{"compound": "tetragonal CdZrZn2", "space_group": "P4/mmm", "method": "SOGGA", "remark": "without LO-TO splitting", "highest Γ-point phonon frequency [cm⁻¹]": 198}
{"compound": "tetragonal Fr2ZnF5", "space_group": "P4/mmm", "method": "TM", "remark": "doubtful: the average over energy may be far from the value at the Fermi level itself, and can even change the other way", "density of states within about 0.2 eV of the Fermi energy [states/eV per atom]": 0.891}
{"compound": "hexagonal GaAl2P3", "space_group": "P63mc", "method": "PET-OMat-S (machine-learned potential)", "κl,avg (300 K) [W/(m·K)]": 42.95, "phonon thermal conductivity κph in the plane normal to c at 300 K [W/(m·K)]": 48.51, "c-axis κ_lat at 300 K [W/(m·K)]": 31.82, "mean phonon thermal conductivity κph at 300 K, excluding phonon-isotope scattering [W/(m·K)]": 43.76}
{"compound": "Zr5Si", "space_group": "Cmmm", "method": "PET-OMAD-S (machine-learned potential)", "mean atomic volume [Å³ per atom]": 20.2}
{"compound": "tetragonal BaMg2Cu2", "space_group": "I4/mmm", "system": "ε = +1.5% along [001], all other strain components zero", "method": "SG4", "calculated band gap [eV]": 0.00}
{"compound": "monoclinic La3Fe6Si2Ge", "space_group": "C2/m", "method": "PET-OMat-S (machine-learned potential)", "speed of sound (shear waves, polycrystal) [km s⁻¹]": 2.410, "Debye temperature from elastic wave velocities [K]": 302.6}
{"compound": "Lu2PdAg", "space_group": "P4/mmm", "method": "HSE06", "remark": "without LO-TO splitting", "highest Γ-point phonon frequency [cm⁻¹]": 125}
{"compound": "TiMo3", "space_group": "P4/mmm", "method": "r2SCAN", "remark": "without LO-TO splitting", "highest Γ-point phonon frequency [cm⁻¹]": 302}
{"compound": "tetragonal BaRuNiAs2", "space_group": "I-4m2", "method": "SevenNet-0 (machine-learned potential)", "remark": "doubtful: it relaxed to a cell whose proportions differ from the given one's by over 8%; without LO-TO splitting", "highest Γ-point phonon frequency [cm⁻¹]": 214}
{"compound": "monoclinic NbNi4Ga", "space_group": "C2/m", "system": "(010) in-plane biaxial strain of -2%", "method": "SevenNet-0 (machine-learned potential)", "strain energy [meV/atom]": 3.974, "mean biaxial stress (tension positive) [GPa]": -2.634}
{"compound": "AlGa3Te6", "space_group": "P1", "method": "SevenNet-0 (machine-learned potential)", "highest zone-center phonon frequency of the computed cell [cm⁻¹]": 296.6, "mixing energy relative to Al2Te3 and Ga2Te3 in the Imm2 structure [meV/atom]": -2.925}
{"compound": "BaSiF6", "space_group": "R-3m", "method": "LDA", "minimum optical phonon frequency ω_min at the Γ point (imaginary modes negative) [cm⁻¹]": -36.19}